Compound & Space group & Theory & Remark & Formation energy [eV per atom] & experiment \\
\hline
WVSn2S8 & C2/m & DFT (r2SCAN) & doubtful: it includes the strain energy of another functional's geometry & -0.58 & - \\
PbZnSeTe & P3m1 & DFT-PBE & - & -0.41 & - \\
CoAgCu4 & R-3m & DFT-PBEsol & - & 0.64 & - \\
La2CoIn5Ga5 intermetallic & I-4m2 & DFT-PBE & - & -0.27 & - \\
tantalum molybdenum vanadium carbide (Ta3Mo2VC6) & Pm & SevenNet-0 (machine-learned potential) & - & -0.39 & - \\
In4AsSb3 & P3m1 & DFT-PBEsol & - & -0.08 & - \\
As2SbTe3 & P3m1 & PET-OMat-S (machine-learned potential) & doubtful: it includes the strain energy of another functional's geometry & 0.00 & - \\
cerium ruthenium platinum boride (Ce2Ru3Pt3B4) & P6/mmm & PET-OMat-S (machine-learned potential) & - & -0.52 & - \\
Sm2TiAlO6 & P4/mmm & DFT-PBE & - & -3.16 & - \\
SnSi3CGe3 & Cm & DFT (LDA) & doubtful: it includes the strain energy of another functional's geometry & 0.18 & - \\
ordered Ga0.25Al0.75As & Cc & DFT (r2SCAN) & doubtful: it includes the strain energy of another functional's geometry & -0.59 & - \\
matlockite PbFCl & P4/nmm & SevenNet-l3i5 (machine-learned potential) & - & -1.84 & formation enthalpy -534.7 kJ/mol (298 K) \\
HfSn2GeO8 & Pm & DFT-PBE & doubtful: it includes the strain energy of another functional's geometry & -2.00 & - \\
strontium titanium tin oxide (Sr2TiSnO6) & P4/mmm & DFT (r2SCAN) & - & -2.98 & - \\
ordered In0.6Al0.4Sb & Imm2 & DFT-PBE & doubtful: it includes the strain energy of another functional's geometry & -0.12 & - \\
Ca2YCP & P4/mmm & r²SCAN+rVV10 & doubtful: it includes the strain energy of another functional's geometry & -0.58 & - \\
rubidium lithium niobium selenide (RbLiNb2Se6) & R32 & DFT-PBE & - & -0.72 & - \\
scandium tantalum oxide (ScTaO4) & P-4m2 & LAK & doubtful: it includes the strain energy of another functional's geometry & -3.40 & - \\
ScGaAl2N4 & P3m1 & revPBE & - & -0.99 & - \\
ordered Cd0.4Zn0.6O & Imm2 & SevenNet-l3i5 (machine-learned potential) & - & -1.25 & - \\
Au4Pb2P3Sb & Cm & PET-MAD-S 1.6 (machine-learned potential) & - & -0.06 & - \\
silver zinc indium telluride (AgZn2InTe4) & I-42m & DFT-PBE & doubtful: it includes the strain energy of another functional's geometry & -0.34 & - \\
In3P2As & P3m1 & DFT-PBE & - & -0.26 & - \\
potassium lanthanum zirconium oxide (KLaZr2O6) & Pmm2 & DFT-PBEsol & - & -3.31 & - \\